Computed values

hydroxylated (-111) face of monoclinic-phase ZrO2 bearing 4.5 bridging OH groups per square nanometer, surface Zr atom (bonded to 7 O; 1.6 Å below the adsorbate-free surface's top heavy atom) beside reacted H2S (split into SH (on Zr) and H (on O)), coverage = 0.75/nm2 by r2SCAN+rVV10 (remark: other products may be lower) => d_min(Zr–O) 2.05 Å, longest Zr-O bond distance 2.34 Å